DFT results

Task: estimate the DFT-PBEsol result for the polar Pca2₁ phase of ZrO$_2$ with 3.12 cat.% Sr and compensating vacancies on 1.56% of O sites ((111) film, -2% biaxial strain, Zr$_{31}$SrO$_{63}$ SQS cell, single domain, axis 1 = long axis, axis 3 ∥ P (fluorite reference)) (remark: not checked against measurements).
Answer: C$_{11}$ 386 GPa, C$_{22}$ 358 GPa, C$_{33}$ 343 GPa, C$_{23}$ 120 GPa, C$_{13}$ 127 GPa and C$_{12}$ 161 GPa

Task: estimate the r²SCAN+rVV10 result for the polar Pca2₁ phase of ZrO$_2$ with 9.38 cat.% Co and compensating vacancies on 4.69% of O sites (unstressed, one Zr$_{29}$Co$_3$O$_{61}$ special quasi-random structure, single-domain, long axis labelled 1, positive 3 along the polarization relative to the fluorite parent phase) (remark: not checked against measurements).
Answer: C$_{11}$ 322 GPa, C$_{22}$ 350 GPa, C$_{33}$ 354 GPa, C$_{23}$ 136 GPa, C$_{13}$ 118 GPa and C$_{12}$ 142 GPa

Task: estimate the DFT-PBEsol result for polar orthorhombic (Pca21) ZrO$_2$ with Ce on 6.25% of the cation sites ((111) film, +1% biaxial strain, Zr$_{30}$Ce$_2$O$_{64}$ SQS cell, single domain, axis 1 = long axis, axis 3 ∥ P (fluorite reference)) (remark: not checked against measurements).
Answer: C$_{11}$ 323 GPa, C$_{22}$ 363 GPa, C$_{33}$ 355 GPa, C$_{23}$ 122 GPa, C$_{13}$ 100 GPa and C$_{12}$ 128 GPa

Task: estimate the DFT-PBEsol result for polar orthorhombic (Pca21) HfO2 with Si on 6.25% of the cation sites and Ce on 6.25% of the cation sites (stress-free, one quasi-random Hf28Si2Ce2O64 cell, single domain, axis 1 the long one and 3 along the polarization as counted from fluorite) (remark: not checked against measurements).
Answer: C$_{11}$ 291 GPa, C$_{22}$ 331 GPa, C$_{33}$ 340 GPa, C$_{23}$ 109 GPa, C$_{13}$ 95 GPa and C$_{12}$ 111 GPa